LDA (VWN) predicts that ScGaO3 in #148 (remark: doubtful: it includes the strain energy of another functional's geometry) has an energy relative to the composition-weighted average of Sc2O3 and Ga2O3 in their R-3 forms of 30.27 meV atom⁻¹.